BaYPd$_8$B$_2$ (space group P6/mmm); r²SCAN; average Bader charge of Ba 1.24 e; average Bader charge of Y 1.86 e; average Bader charge of Pd -0.42 e; average Bader charge of B 0.13 e
Y(OH)Se (space group P2$_1$/m); r²SCAN; average Bader charge of Y 2.13 e; average Bader charge of O -1.37 e; average Bader charge of H 0.59 e; average Bader charge of Se -1.35 e
SrPdGaGe$_2$ (space group I$\bar{4}$m2); r²SCAN; average Bader charge of Sr 1.38 e; average Bader charge of Pd -0.64 e; average Bader charge of Ga 0.20 e; average Bader charge of Ge -0.47 e
Hg(HF)2(AsF6)2 (space group P-1); r²SCAN+rVV10; average Bader charge of Hg 1.46 e; average Bader charge of As 3.26 e; average Bader charge of H 0.77 e; average Bader charge of F -0.68 e
PtCu$_{14}$Zn (space group Amm2); r²SCAN; average Bader charge of Pt -0.81 e; average Bader charge of Cu 0.03 e; average Bader charge of Zn 0.37 e
Ca$_5$In$_4$Al (space group P4/mmm); r²SCAN; average Bader charge of Ca 1.30 e; average Bader charge of In -1.30 e; average Bader charge of Al -1.30 e
La$_2$Pd$_3$InGa$_4$ (space group P$\bar{4}$m2); r²SCAN; average Bader charge of La 1.58 e; average Bader charge of Pd -1.02 e; average Bader charge of In -0.02 e; average Bader charge of Ga -0.02 e
K$_2$SiN$_2$ (space group Ibam); r²SCAN; average Bader charge of K 0.79 e; average Bader charge of Si 3.08 e; average Bader charge of N -2.33 e
Au$_2$Bi (space group I4/mmm); r²SCAN; average Bader charge of Au -0.32 e; average Bader charge of Bi 0.63 e
C14H16AlNS2 (space group P-1); r²SCAN+rVV10; average Bader charge of N -1.43 e; average Bader charge of H 0.03 e; average Bader charge of Al 2.39 e; average Bader charge of C -0.14 e; average Bader charge of S 0.31 e
Cs$_3$PCl$_7$ (space group P4/mbm); r²SCAN+rVV10; average Bader charge of Cs 0.88 e; average Bader charge of P 1.48 e; average Bader charge of Cl -0.59 e
TaPd6Au5 (space group Cmmm); r²SCAN; average Bader charge of Ta 1.74 e; average Bader charge of Pd -0.11 e; average Bader charge of Au -0.22 e
Ba$_3$Ti$_2$O$_7$ (space group I4/mmm); r²SCAN; average Bader charge of Ba 1.55 e; average Bader charge of Ti 2.31 e; average Bader charge of O -1.33 e
Zr$_3$Cu$_4$Sn$_4$ (space group Immm); r²SCAN; average Bader charge of Zr 1.39 e; average Bader charge of Cu -0.38 e; average Bader charge of Sn -0.67 e
La$_3$YRu$_2$ (space group C2/m); r²SCAN; average Bader charge of La 1.00 e; average Bader charge of Y 1.38 e; average Bader charge of Ru -2.19 e
Ca$_3$Cu$_2$Zn$_2$Si$_4$ (space group Immm); r²SCAN; average Bader charge of Ca 1.40 e; average Bader charge of Cu -0.60 e; average Bader charge of Zn 0.06 e; average Bader charge of Si -0.78 e
VCuZn$_6$ (space group P4/mmm); r²SCAN; average Bader charge of V 0.83 e; average Bader charge of Cu -0.17 e; average Bader charge of Zn -0.11 e
BaMgZn (space group P2$_1$/c); r²SCAN; average Bader charge of Ba 1.06 e; average Bader charge of Mg 0.73 e; average Bader charge of Zn -1.79 e
ZrRhAu2 (space group I-4m2); r²SCAN; average Bader charge of Zr 1.83 e; average Bader charge of Rh -0.48 e; average Bader charge of Au -0.67 e
Ti$_5$MoSn$_2$ (space group I4/mmm); r²SCAN; average Bader charge of Ti 0.78 e; average Bader charge of Mo -1.54 e; average Bader charge of Sn -1.19 e
C$_{10}$H$_{16}$Cl$_3$N$_5$Os (space group C2/c); r²SCAN+rVV10; average Bader charge of Os 1.87 e; average Bader charge of C 0.19 e; average Bader charge of N -0.77 e; average Bader charge of H 0.12 e; average Bader charge of Cl -0.58 e
CaZn$_3$O$_4$ (space group Cm); r²SCAN; average Bader charge of Ca 1.52 e; average Bader charge of Zn 1.26 e; average Bader charge of O -1.32 e
CsH3 (space group Cmcm); r²SCAN; average Bader charge of Cs 0.79 e; average Bader charge of H -0.26 e
CsTlNbBr6 (space group C2/c); r²SCAN+rVV10; average Bader charge of Cs 0.87 e; average Bader charge of Tl 0.68 e; average Bader charge of Nb 1.98 e; average Bader charge of Br -0.59 e
C16 Zr$_2$Ni; r²SCAN; average Bader charge of Zr 0.74 e; average Bader charge of Ni -1.48 e
LaAg$_2$IrO$_6$ (space group P2$_1$/c); r²SCAN; average Bader charge of Ag 0.78 e; average Bader charge of La 2.17 e; average Bader charge of Ir 2.36 e; average Bader charge of O -1.02 e
BaEr$_2$Te$_4$ (space group Pnma); r²SCAN+rVV10; average Bader charge of Ba 1.41 e; average Bader charge of Er 1.80 e; average Bader charge of Te -1.25 e
UNiSn (space group F$\bar{4}$3m); r²SCAN; average Bader charge of U 1.40 e; average Bader charge of Ni -0.88 e; average Bader charge of Sn -0.52 e
Mg$_5$IrPd$_4$ (space group P4/mmm); r²SCAN; average Bader charge of Mg 1.59 e; average Bader charge of Ir -1.93 e; average Bader charge of Pd -1.51 e
AgPuSe$_2$ (space group P$\bar{4}$2$_1$m); r²SCAN+rVV10; average Bader charge of Ag 0.27 e; average Bader charge of Pu 1.72 e; average Bader charge of Se -1.00 e
cuprous fluoride (space group I4$_1$/amd); r²SCAN; average Bader charge of Cu 0.67 e; average Bader charge of F -0.67 e
C9H27Ge4 (space group R-3); r²SCAN+rVV10; average Bader charge of Ge 0.86 e; average Bader charge of C -0.43 e; average Bader charge of H 0.02 e